crystal, symmetry, case, theory, remark, result
GeH4 adsorption complex on clean Ir(111), -, "coverage 0.98 per nm², reacted: split into GeH (on Ir) and 3 × H (on Ir), 3 Ge-H bonds opened", rev-vdW-DF2, the same calculation in r2SCAN+rVV10 missed its lab check, "reaction energy for chemisorption from the gas, with reaction at the surface (negative = exothermic) -3.11 eV"
hydroxylated m-ZrO2(-111) with 4.5 × 10¹⁴ bridging OH/cm², -, "reaction O-H* + Hf(NMe2)4 → O-Hf(NMe2)3* + HNMe2 (Hf(NMe2)4 = tetrakis(dimethylamido)hafnium) at a full inhibitor layer of butanethiol (bound by BuSH + OH* → C4H9S* + H2O; 3.0 per nm²), less one molecule per cell,, 1.33 nm² surface unit cell", optB88-vdW//r2SCAN+rVV10, not checked against measurements; the separated products may be too high, energy of the separated products relative to the separated reactants -0.92 eV
low-density non-crystalline InGaZnO4 (mass density 4.75 g/cm³), -, "O atom (bonded to 1 In, 1 Ga and 1 Zn; 3.51 Å from the defect) at interstitial H (charge -1; as H on metal; nearest metals Ga at 1.6 Å, In at 2.9 Å, Zn at 2.9 Å, In at 3.1 Å and Zn at 3.1 Å)", DFT-r2SCAN, such values missed their lab check; a learned potential made the glass; the structure isn't a minimum in HSE06; usually not the lowest form at this charge; includes a lasting rearrangement of the glass, ¹⁷O quadrupole coupling constant (C_Q) 5.02 MHz; electric field gradient asymmetry parameter 0.46
"free-standing HfO2 slab (parent phase: polar orthorhombic Pca21, orientation: (011), cation layers: 6)", -, "c-axis polarization, per 37 Å² cell: 1 extra F⁻ on the positive side, 1 F in place of O on the negative side", r2SCAN+rVV10, not checked against measurements, mean bond distance from F to its 2 nearest-neighbor cations at the surface the polarization points away from 2.18 angstrom; mean net atomic charge from Bader analysis for fluorine bonded to 2 cations on the face at the negative end of the polarisation -0.78 e; mean bond distance from O to its 2 nearest-neighbor cations at the surface the polarization points away from 2.02 angstrom; mean net atomic charge from Bader analysis for oxygen bonded to 2 cations on the face at the negative end of the polarisation -1.27 e; mean bond distance from O to its 3 nearest-neighbor cations at the surface the polarization points away from 2.11 angstrom; mean net atomic charge from Bader analysis for oxygen bonded to 3 cations on the face at the negative end of the polarisation -1.31 e
ruthenium (Ru), "P6_3/mmc, no. 194", O_i, RPBE + defect scattering theory, -, Tr(Δρ0)/(3c) (c → 0) 6.63 μΩ cm per at.%
"hexagonal SiC (4H, P6₃mc) with 1.3×10²¹ Ge atoms/cm³ occupying 2.78% of the Si positions", -, "ordered array of neutral impurities on hexagonal (h) sites, 4 nearest-neighbor C, pure host's r2SCAN lattice, local symmetry 3m, spin-orbit coupling neglected", DFT-r2SCAN, "the same calculation in HSE06 missed its lab check; another form is close in energy, and other methods may prefer it", theoretical Δ(EC − EV) on doping for the host-like band edges 0.013 eV
the gas-phase reaction Rh(dmap)3 + H2 → RhH(dmap)2 + Hdmap, -, dmap: 1-dimethylamino-2-propoxo, PBE0-D3(BJ), -, "size of the imaginary frequency along the reaction coordinate at the transition state 1138 cm^-1; breaking H-H bond length in the transition state 1.015 angstrom; interatomic distance between rhodium and oxygen in the transition state, for the bond that breaks 2.106 angstrom; d(O-H) of the forming bond in the transition state 1.338 angstrom; d(Rh-H) of the forming bond in the transition state 1.725 angstrom"
the gas-phase reaction BaEt2 → BaEt + Et, -, -, PBE0-D3(BJ), not checked against measurements, "bond dissociation energy at 298 K (as an enthalpy) 173.0 kJ/mol; ΔS(298 K, 1 bar) for the reaction 174 J/(mol K)"
Mo(CO)6 adsorbed on β-Si3N4(0001) with 6.0 F and 6.0 NH per nm², -, "coverage 0.67 per nm², intact", RPBE-D3//r2SCAN+rVV10, not checked against measurements, "energy of adsorption, negative when adsorption is favorable -0.49 eV"
the gas-phase dissociative ionization e⁻ + SiFBrI2 → SiBrI2 + F⁺ + 2 e⁻, -, -, ωB97M-V//ωB97X-D3(BJ), not checked against measurements, reaction threshold energy from thermochemistry at 0 K 23.69 eV
the reaction Mo(CH2CHCHCH2)2* → Mo(CH2CHCHCH2)(CH2CHCCH2)* + H* on Mo(110), -, -, harmonic transition-state theory on RPBE//rev-vdW-DF2, "the barrier may be far too high, as the path may not begin at the reactant's lowest pose", "log10(k1/s⁻¹), forward step, T = 200 °C 5.2; log10(k1/s⁻¹), forward step, T = 300 °C 6.6; log10(k1/s⁻¹), forward step, T = 400 °C 7.6; log10 kb (s⁻¹ per site, unit coverages) at 300 °C 4.1"
SiH2I on Ni/Si-terminated NiSi(111) with 2.6 preadsorbed Si atoms per nm², -, 1.16 nm² surface supercell, rev-vdW-DF2, -, "net charge of the adsorbed species by Bader analysis 0.01 e; work function change upon adsorption, ΔΦ -0.02 eV; highest harmonic wavenumber of the adsorbate 2155 cm^-1"
tetragonal-phase (P4mm) PbTiO3(001) with SrO-terminated SrIrO3(001) top and bottom contacts shorted together, -, "ferroelectric thickness 17 cation layers, TiO2 terminal planes, cubic perovskite SrIrO3 contacts strained to match the film, ideally abrupt interfaces, one domain", r2SCAN+rVV10, "not checked against measurements; carriers spilled into the film in r2SCAN+rVV10, so barriers and fields reflect a pinned band edge, not the interface", Pz(E = 0) of the mid-film structure 55.1 μC/cm2; mid-film electric displacement 52.3 μC/cm2
gas-phase reaction Al(CH3CH(CH3)O)(CH3)2 + HOSiH2OSiH2OH → Al(OSiH2OSiH2OH)(CH3)2 + CH3CH(CH3)OH, -, second reactant: a molecular model of a pair of neighbouring silanols; surface modeled: silica, ωB97X-D3(BJ), "the new group bends back onto the metal, which a surface may not allow", Al-O bond length in the first product (bond formed by the reaction) 1.75 angstrom; Mayer bond order (MBO) of the newly formed Al–O bond in the first product 0.94; H-O bond length in the first product (bond formed by the reaction) 0.97 angstrom; Mayer bond order (MBO) of the newly formed H–O bond in the first product 0.90; first product's Hirshfeld charge on aluminum 0.52 e
gaseous Mo(OH)2⁺, -, "quartet, cation of: dihydroxomolybdenum", ωB97X-D3(BJ), -, zero-point vibrational energy 0.730 eV; minimum harmonic frequency ω_min 118 cm^-1; highest normal-mode frequency (harmonic) 3830 cm^-1
"B-doped wurtzite AlN with B on 8.33% of cation sites, filling adjacent (0001) planes one after another", -, "zero stress, Al44B4N48 supercell, homogeneous polarization switching via the layered hexagonal phase", DFT (LDA), -, "spontaneous polarisation along c, taken as half the switched charge 140.8 μC/cm2"